Computed values

tetragonal CaPd5Te2 (space group I4/mmm, #139) / GGA-PBEsol / compression modulus: 61 GPa
orthorhombic B6C5Ti7V2 (space group Cmmm, #65) / r²SCAN / compression modulus: 260 GPa
tetragonal Ta4W5 (space group I4/mmm, #139) / r²SCAN / compression modulus: 262 GPa
AsS3 (space group P4132) / r²SCAN+rVV10 / compression modulus: 5 GPa
orthorhombic CsHfLiTe3 (space group Cmcm, #63) / r²SCAN+rVV10 / compression modulus: 27 GPa
B2 MgTl (space group Pm-3m) / r²SCAN / compression modulus: 41 GPa
AcNiC2 (space group Amm2) / r²SCAN / compression modulus: 127 GPa
monoclinic N6Sc2Zr3 (space group C2/m, #12) / r²SCAN / compression modulus: 189 GPa
CuNbO3 (space group C2/c) / r²SCAN / compression modulus: 72 GPa
monoclinic Cu2O13Ti6 (space group C2/m, #12) / r²SCAN+U / compression modulus: 174 GPa
trigonal Cd2I3 (space group P-3m1, #164) / r²SCAN+rVV10 / compression modulus: 18 GPa
Sr2TeSe (space group R-3m) / r²SCAN / compression modulus: 39 GPa
tetragonal Mg2Si2Sr (space group I4/mmm, #139) / r²SCAN / compression modulus: 56 GPa
orthorhombic Ba2F13KLiN3Th4 (space group Cmmm, #65) / r²SCAN+rVV10 / compression modulus: 96 GPa
rhombohedral Al5Pd4Sc15 (space group R3m, #160) / r²SCAN / compression modulus: 82 GPa
V3F14 (space group P21/c) / r²SCAN+rVV10 / compression modulus: 16 GPa